Within r²SCAN, MgZnPbAs2 (P3m1) is found to have a mean Bader charge (Mg) of 1.61 e, a mean Bader charge (Zn) of 0.48 e, a mean Bader charge (Pb) of 0.78 e and a mean Bader charge (As) of -1.44 e.
Within r²SCAN+rVV10, CsS4TiY (P2_1/m) is found to have a formation energy of -1.88 eV per atom.